| Formula | Space group | Case | Theory | Result |
|---|---|---|---|---|
| aluminum antimonide (AlSb) | P42/mnm, #136 | (100) facet, 15.0 Å thick | DFT-PBEsol | mean distance to the nearest neighbour 2.648 Å; distance between the film's outermost nuclei 11.31 Å; shortest distance between two atoms 2.601 Å |
| (010) Zr2Ru3PdSi3 surface | Amm2, #38 | 5.4 Å thick | DFT-r2SCAN | mean distance to the nearest neighbour 2.473 Å; distance between the film's outermost nuclei 3.964 Å; shortest distance between two atoms 2.379 Å |
| PdHgRh2O6 | Cmmm, #65 | Cl(O) center (2-fold site), 1-in-18 replacement | DFT (LDA) | density of states within about 0.4 eV of the Fermi level 0.621 states/eV per atom |
| Fe2Ir3Zn | P4/mmm, #123 | - | DFT-PBEsol | lattice constant a 2.678 Å; lattice constant c 10.71 Å; density 16.28 g/cm³; mean distance to the nearest neighbour 2.561 Å; shortest distance between two atoms 2.523 Å |